CaAu2GeS2Se2 (C2) | DFT (PBEsol) | hole mass (harmonic mean over directions): 0.568 m_e
Au1 Cl3 Cs4 (Pm3̄m) | DFT (r2SCAN) | hole mass (harmonic mean over directions): 0.580 m_e | highest zone-centre vibration of the computed cell: 99.33 cm⁻¹
Rb2PdCl3Br (Amm2) | DFT-LDA (remark: doubtful) | hole mass (harmonic mean over directions): 2.881 m_e
In5P2As2Sb (Cm) | r²SCAN+D3(BJ)-ATM (remark: doubtful: the gap is so narrow that the bands may be inverted) | hole mass (harmonic mean over directions): 0.059 m_e
Ag1 Al1 Ga4 Se8 (P4̄2m) | DFT (r2SCAN) | hole mass (harmonic mean over directions): 0.887 m_e
C5 Ge1 Si4 (P3m1) | AK13 | hole mass (harmonic mean over directions): 0.597 m_e
BaMoO4 (I41/amd) | DFT (r2SCAN) (remark: doubtful) | hole mass (harmonic mean over directions): 2.715 m_e
B2 O6 Pb1 Zr1 (R3̄) | TASK | hole mass (harmonic mean over directions): 3.146 m_e
Cd1 Li2 S1 Se2 Si1 Te1 (Cm) | DFT (PBEsol) (remark: doubtful) | hole mass (harmonic mean over directions): 1.113 m_e
In1 Na2 Nb1 O4 (I4̄2m) | r²SCAN+D3(BJ) | hole mass (harmonic mean over directions): 1.824 m_e
In1 N2 Sc1 (Pmma) | vdW-DF-cx (remark: doubtful) | hole mass (harmonic mean over directions): 0.739 m_e
O4 Si1 Ti1 (F4̄3m) | DFT (PBEsol) (remark: doubtful) | hole mass (harmonic mean over directions): 1.637 m_e
F1 H2 Tl3 (I4/mmm) | DFT (r2SCAN) | hole mass (harmonic mean over directions): 0.470 m_e
KICl (Cm) | hybrid DFT (HSE06) (remark: doubtful) | hole mass (harmonic mean over directions): 1.348 m_e
K3 S2 Se2 V1 (Cmm2) | DFT (PBEsol) (remark: doubtful) | hole mass (harmonic mean over directions): 6.617 m_e
B1 Ga2 P3 (Imm2) | DFT (PBEsol) | hole mass (harmonic mean over directions): 0.241 m_e | shear modulus (Hill average): 71.44 GPa | Young's modulus (Hill average): 174.5 GPa | Poisson's ratio (Hill average): 0.222 | Vickers hardness (empirical estimate): 10.79 GPa
Ca1 Ga2 Se4 (I422) | DFT-LDA | hole mass (harmonic mean over directions): 0.552 m_e
Au2 Cs2 K1 P2 Rb1 (Pm) | hybrid DFT (HSE06) | hole mass (harmonic mean over directions): 1.639 m_e | energy of mixing from Cs3RbAu2P2 and K3RbAu2P2 in the Pm structure: 9.439 meV/atom
In2 S3 Si2 Te3 (Cm) | BEEF-vdW | hole mass (harmonic mean over directions): 0.648 m_e | energy of mixing from InSiTe3 and InSiS3 in the P-31m structure: 15.28 meV/atom
Mo1 O1 S7 W3 (Pm) | HLE17 | hole mass (harmonic mean over directions): 0.846 m_e
Al1 Be1 Sc1 Se4 (I4̄) | DFT-LDA (remark: doubtful) | hole mass (harmonic mean over directions): 2.581 m_e
B1 Br1 Cd2 Cl1 O3 Tl1 (R3) | DFT (r2SCAN) | hole mass (harmonic mean over directions): 2.638 m_e
K2ThI2Br4 (C2/m) | r²SCAN+D3(BJ) (remark: doubtful) | hole mass (harmonic mean over directions): 0.966 m_e
As1 Ga1 In5 P5 (P3m1) | r²SCAN+SOC | hole mass (harmonic mean over directions): 0.171 m_e
S2 Se1 Sr5 Te2 (C2/m) | DFT (PBEsol) | hole mass (harmonic mean over directions): 0.414 m_e | shear modulus (Hill average): 27.20 GPa | Young's modulus (Hill average): 67.33 GPa | highest zone-centre vibration of the computed cell: 198.6 cm⁻¹ | energy of mixing from Sr5S4Se and Sr5Te4Se in the C2/m structure: 30.16 meV/atom | Poisson's ratio (Hill average): 0.238
Al1 Ga1 I8 Li2 (C2) | DFT (PBEsol) (remark: doubtful: it relaxed to a cell whose proportions differ from the given one's by over 8%) | hole mass (harmonic mean over directions): 1.256 m_e | shear modulus (Hill average): 3.40 GPa | Young's modulus (Hill average): 8.62 GPa | highest zone-centre vibration of the computed cell: 338.2 cm⁻¹ | energy of mixing from LiGaI4 and LiAlI4 in the I-4 structure: 0.078 meV/atom | Poisson's ratio (Hill average): 0.266
Cu1 Se2 Y1 (P2/m) | DFT (PBEsol) | hole mass (harmonic mean over directions): 0.304 m_e | shear modulus (Hill average): 30.45 GPa | Young's modulus (Hill average): 78.51 GPa | Poisson's ratio (Hill average): 0.289 | longitudinal speed of sound in a polycrystal: 4.202 km/s
Br1 F2 I1 O2 Pb4 (Cmm2) | HSEsol | hole mass (harmonic mean over directions): 1.159 m_e | shear modulus (Hill average): 18.53 GPa | Young's modulus (Hill average): 47.78 GPa | highest zone-centre vibration of the computed cell: 443.0 cm⁻¹ | energy of mixing from Pb2OFI and Pb2OFBr in the Cmme structure: 4.465 meV/atom | Poisson's ratio (Hill average): 0.289
Hg2 S4 Si1 (I4̄2m) | DFT (PBEsol) | hole mass (harmonic mean over directions): 0.880 m_e | shear modulus (Hill average): 14.82 GPa | Young's modulus (Hill average): 39.00 GPa | elastic constant C11: 46.23 GPa | elastic constant C12: 24.46 GPa
half-Heusler TiIrAs | SCAN | hole mass (harmonic mean over directions): 0.373 m_e
Ag1 Al1 Cd1 Te3 (Cm) | TM (remark: doubtful) | hole mass (harmonic mean over directions): 0.658 m_e
S5 Se3 Zr4 (Pm) | OFR2 | hole mass (harmonic mean over directions): 0.461 m_e